Calculated properties

Q: What does PBE give for a (1 0 1)-oriented Hf2Ga surface (I4/mcm, No. 140) (6.2 Å thick)?
A: The E_surf is 1.81 J/m².

Q: What does r2SCAN give for a sheet of GeSb2Te4 (GST124)?
A: The calculated maximum gap around the Fermi energy is 0.493 eV and the calculated occupied-unoccupied gap is 0.493 eV.